Computed values

monoclinic Fe7 Mn2 Si3 (P21/m, No. 11), (100) surface plane
functional: r²SCAN
surface energy γ: 2.19 J/m2

Mg2CuZn3 (R-3m), (02-21) surface
functional: r²SCAN
surface energy γ: 1.16 J/m2

rhombohedral Ag3 Al1 La1 O12 Ta3 (R-3c, No. 167), (10-11) surface plane
functional: r²SCAN
surface energy γ: 1.12 J/m2

Al3RhO6 (Pc), (110) surface
functional: r²SCAN
surface energy γ: 1.82 J/m2

trigonal In1 O6 Te1 Tl1 (P321, No. 150), (03-32) surface plane
functional: r²SCAN+rVV10
surface energy γ: 1.41 J/m2

cubic Dy1 In3 O6 (Ia-3, No. 206), (111) surface plane
functional: r²SCAN
surface energy γ: 0.97 J/m2

tetragonal N10 Si3 Sn2 Zn5 (I-4, No. 82), (312) surface plane
functional: r²SCAN+rVV10
remark: may be polar
surface energy γ: 2.58 J/m2

orthorhombic Cs2 Ni1 Te2 (Cmmm, No. 65), (201) surface plane, spin-restricted
functional: r²SCAN+rVV10
surface energy γ: 0.35 J/m2

rhombohedral F30 Ge1 Na6 Th7 (R-3, No. 148), (11-20) surface plane
functional: r²SCAN
surface energy γ: 0.42 J/m2

cubic Ru15 Ti16 W1 (Fm-3m, No. 225), (210) surface plane
functional: r²SCAN
surface energy γ: 3.11 J/m2

cubic N6 Pt16 Re3 Ti13 (Pm-3m, No. 221), (111) surface plane
functional: r²SCAN
surface energy γ: 2.30 J/m2

monoclinic Bi2 Mg1 S4 (C2/m, No. 12), (001) surface plane
functional: r²SCAN
surface energy γ: 0.17 J/m2

orthorhombic Cu2 Ga1 In1 Pb4 (Ima2, No. 46), (100) surface plane
functional: r²SCAN
surface energy γ: 0.27 J/m2

cubic Al1 Li1 Re2 (F-43m, No. 216), (110) surface plane
functional: r²SCAN
surface energy γ: 2.46 J/m2

triclinic Cl8 Ge1 H8 S8 Zn7 (P1, No. 1), (210) surface plane
functional: r²SCAN
remark: perhaps lowered by a distortion
surface energy γ: 0.22 J/m2

TiIrSi (F-43m), (111) surface
functional: r²SCAN
surface energy γ: 1.63 J/m2